Co_i in amorphous LaAlO$_3$, charge state +3, ground-state site in each structural model, averaged over models
functional: DFT-r2SCAN
remark: a learned potential made the glass
Q$_B$(Co): 1.52 e
total magnetic moment: 3 Bohr magnetons

rhodium aluminide [Pm-3m], Co$_{\mathrm{Rh}}$
functional: DFT-r2SCAN
net Bader charge of cobalt: -1.30 e
local magnetic moment on Co: 1.16 Bohr magnetons
relaxation volume: -2.5 Å^3
minimum Co-Al distance: 2.53 Å
minimum Co-Rh distance: 2.98 Å

dinickel silicide [Pnma], interstitial Co (Co$_{\mathrm{i}}$) diffusion, lattice parameters b < a < c
functional: DFT-r2SCAN
Bader atomic charge of cobalt in the transition-state configuration: -0.64 e
μ(Co) at the transition state: 0.77 Bohr magnetons
defect relaxation volume in the saddle-point configuration: 18.6 Å^3
shortest Co–Si separation in the transition-state geometry: 2.08 Å
shortest Co–Ni separation in the transition-state geometry: 2.14 Å

Ir(111), with a quarter layer of O in fcc hollows (2×2), Co atom (bonded to 3 C and N, and to 2 Ir of the surface) of intact adsorbed Co(CO)3(NO), coverage 0.98 per nm²
functional: r2SCAN on r2SCAN+rVV10 geometries
remark: partly dissociated, with a bond stretched by over 18%; at best metastable, as a reacted form is lower
ground-state Bader charge of Co: 0.68 e
Bader charge on Co in the core-hole state, including the charge of the hole: 0.48 e
adsorbate Bader electron gain in the core-hole state (overstates charge transfer): 1.02